Calculated properties

With HSE06, we obtain for RhCu2In (space group P4/mmm, No. 123) a bulk modulus of 145 GPa.
With PBEsol+D3(BJ)+SOC, we obtain for BaMgPH (space group P63mc, No. 186) (-3% (0001) biaxial strain) a volume per atom of 20.7 Å³ per atom.
With HSE06, we obtain for BaCaNi (space group P21/m, No. 11) (uniaxial [100] strain of +2%, laterally clamped) a theoretical band gap E_g of 0.00 eV.
With HSE06, we obtain for NbRuCo2 (space group P4/mmm, No. 123) (+4.5% shear, axes [001] and [110]) a lowest zone-centre optic mode frequency (negative when imaginary) of 168.7 1/cm.
Calculations on BiSbSTe2 (space group Cm, No. 8) (uniaxial strain ε = -2% along [010]) with r2SCAN+D3(BJ) yield a lowest zone-centre optic mode frequency (negative when imaginary) of 27.05 1/cm.
With PBEsol, we obtain for Ca2LaTaO6 (space group R-3) (on the lattice of Sr2LaTaO6) a static dielectric constant of 34.2. When unstrained Ca2LaTaO6 (P21/c) is measured, the static permittivity is 23 (ceramic, at microwave frequency).
With r2SCAN, we obtain for CaSc2Ir3 (space group P4/mmm, No. 123) a formation energy per atom of -0.82 eV/atom.
Calculations on HfSc3Ti4P4 (space group I4mm, No. 107) with r2SCAN yield a formation energy per atom of -1.25 eV/atom.
With PET-OMAD-S (machine-learned potential), we obtain for AgIn5 (space group P4/mmm, No. 123) a formation energy per atom of 0.00 eV/atom.
With PBEsol, we obtain for ScInSb2Te6 (space group Imm2, No. 44) (remark: doubtful) a density of states within about 0.2 eV of the Fermi energy of 0.386 states/eV per atom.
Calculations on Ta4N3 (space group I4/mmm, No. 139) (uniaxial strain ε = +1.6% along [001]) with PBEsol (remark: without LO-TO splitting) yield a maximum zone-center phonon frequency (no LO-TO splitting) of 598 1/cm.
Calculations on ordered Hf0.5Zr0.5Br4 (space group P2, No. 3) with HSE06+D3 yield a theoretical density of 4.354 g/cm^3, an average nearest-neighbor distance ⟨d_NN⟩ of 2.533 Å, a unit cell dimension a of 6.595 Å, a b of 8.046 Å, a c of 6.865 Å and a conventional unit cell angle β of 107.9 deg.
With HSE06, we obtain for AgPdAu6 (space group I4/mmm, No. 139) (remark: without LO-TO splitting) a maximum zone-center phonon frequency (no LO-TO splitting) of 161 1/cm.
Calculations on Ca2MgTe2S (space group Immm, No. 71) with r2SCAN yield a reciprocal of the direction-averaged inverse hole effective mass of 0.647 m0.
With PET-OMat-S (machine-learned potential), we obtain for CdHgMn2Te4 (space group P3m1, No. 156) (in the CdHgZn2Te4 lattice) (remark: without LO-TO splitting) a maximum zone-center phonon frequency (no LO-TO splitting) of 189 1/cm.
Calculations on MoN (space group P63/mmc) (at 6 GPa) with r2SCAN yield a ρ(300 K) of 16.3 uOhm cm.
With r2SCAN, we obtain for RhB (space group P-6m2, No. 187) (remark: without LO-TO splitting) a maximum zone-center phonon frequency (no LO-TO splitting) of 517 1/cm.
With LAK, we obtain for Sr2AlGeP (space group P21/m, No. 11) (remark: doubtful: it includes the strain energy of another functional's geometry) a formation energy per atom of -0.81 eV/atom.
With sX-LDA, we obtain for CdLuAsS (space group R3m, No. 160) (in the CdInAsS lattice) a theoretical band gap E_g of 1.33 eV.
Calculations on TaMoCuPt (space group Pmmm) with PET-OMAD-S (machine-learned potential) yield a formation energy per atom of -0.23 eV/atom.
With r2SCAN, we obtain for WInO4 (space group P21/c, No. 14) (uniaxial strain ε = -1.2% along [100]) a lowest zone-centre optic mode frequency (negative when imaginary) of 88.55 1/cm.
Calculations on MgY2GeN4 (space group I-42m, No. 121) with LDA (remark: doubtful: it includes the strain energy of another functional's geometry) yield a formation energy per atom of -1.17 eV/atom.
With HISS, we obtain for Zr2Ge (space group I4/mcm, No. 140) a density of states within about 0.2 eV of the Fermi energy of 0.385 states/eV per atom, a VRH shear modulus G of 105.0 GPa, a polycrystalline Young's modulus (Hill) of 250.7 GPa, an elastic stiffness c11 of 266.9 GPa, an elastic stiffness c12 of 70.79 GPa and an elastic stiffness c13 of 70.21 GPa.
Calculations on Fr2MoOBr5 (space group I4mm) with r2SCAN (remark: without LO-TO splitting) yield a maximum zone-center phonon frequency (no LO-TO splitting) of 979 1/cm.
Calculations on ordered GaTe0.5S0.5 (space group P63mc, No. 186) with LDA yield a theoretical band gap E_g of 0.58 eV.
With AM05, we obtain for hexagonal WC (space group P-6m2, No. 187) a lowest zone-centre optic mode frequency (negative when imaginary) of 608.0 1/cm.
With PET-MAD-S 1.6 (machine-learned potential), we obtain for GaAl4BAs6 (space group Cm) (remark: without LO-TO splitting) a maximum zone-center phonon frequency (no LO-TO splitting) of 568 1/cm.
With r2SCAN+D3(BJ), we obtain for W3MoS7O (space group Pm, No. 6) an average distance from S to its 3 nearest neighbors of 2.397 Å and an average distance from O to its 3 nearest neighbors of 2.089 Å.
With PBEsol, we obtain for KNa2H2F (space group Amm2, No. 38) an average electron effective mass of 0.71 m0.
Calculations on Ba2SH2 (space group P-3m1) (at 1.5 GPa) with HSE06 yield a theoretical band gap E_g of 3.01 eV.
Calculations on Cd3Ga3Te2SeI3 (space group P31m, No. 157) with optB88-vdW yield a theoretical band gap E_g of 0.65 eV.
Calculations on CrNiSe2 (space group P-31m) with N12 (remark: not the ground state) yield a lowest zone-centre optic mode frequency (negative when imaginary) of 41.58 1/cm.